Formula  Symmetry  Case  Functional  Remark  Result
Co2NiSi6  Immm  (100) surface, 3.8 Å film  PBEsol  -  near-Fermi-level density of states (DOS, window half-width ≈ 0.2 eV) 0.518 states/eV per atom
HfN  P63/mmc  -  PBE  -  near-Fermi-level density of states (DOS, window half-width ≈ 0.2 eV) 0.237 states/eV per atom; average Fermi velocity 7.342 10⁵ m/s
PdAg₃  -  (100)-cut slab, about 10 Å thick, with Cd for the outermost Pd  PW91  -  near-Fermi-level density of states (DOS, window half-width ≈ 0.2 eV) 0.347 states/eV per atom
FeCo₃  -  (001)-cut slab, about 8 Å thick ({111} on the underlying cubic axes), with Mn for the outermost Fe  PBEsol  -  near-Fermi-level density of states (DOS, window half-width ≈ 0.2 eV) 1.284 states/eV per atom; spin polarisation of the electronic states near the Fermi level -33.08 %; maximum spin magnetic moment on a single atom 2.833 μB
Hf₂ZrMoPb₂(001) slab  Immm  7.6 Å film  PBEsol  -  near-Fermi-level density of states (DOS, window half-width ≈ 0.2 eV) 0.592 states/eV per atom
VSn₂S₃Se₃  Cm  2D form, 2 layers  PBE+D3(BJ)  -  near-Fermi-level density of states (DOS, window half-width ≈ 0.2 eV) 0.334 states/eV per atom; spin polarisation of the electronic states near the Fermi level 33.82 %; maximum spin magnetic moment on a single atom 0.800 μB
Sc₂BC₂  -  (110)-cut slab, about 9 Å thick  PBEsol  -  near-Fermi-level density of states (DOS, window half-width ≈ 0.2 eV) 0.315 states/eV per atom
ZrWSi  Ima2  -  PBEsol  -  near-Fermi-level density of states (DOS, window half-width ≈ 0.2 eV) 0.545 states/eV per atom; G_VRH 105.7 GPa; Young's modulus (Voigt–Reuss–Hill average) 269.6 GPa
orthorhombic CrB(001) slab  -  4.3 Å film  PBEsol  -  near-Fermi-level density of states (DOS, window half-width ≈ 0.2 eV) 0.747 states/eV per atom; spin polarisation of the electronic states near the Fermi level 15.68 %
epsilon-Cu₃Sn(100) slab  Pmmn  6.4 Å film  r2SCAN  -  near-Fermi-level density of states (DOS, window half-width ≈ 0.2 eV) 0.376 states/eV per atom
LaFeSi  P4/nmm  -  PBE  -  near-Fermi-level density of states (DOS, window half-width ≈ 0.2 eV) 0.891 states/eV per atom
ScVSi₄  -  (110)-cut slab, about 8 Å thick (on the ordered crystal's own axes), with La for the outermost Sc  PBE  doubtful: the cells may differ in a second way, such as a distortion that only some of them made, so their differences needn't come from the stated change  near-Fermi-level density of states (DOS, window half-width ≈ 0.2 eV) 0.601 states/eV per atom; spin polarisation of the electronic states near the Fermi level 5.20 %; maximum spin magnetic moment on a single atom 1.091 μB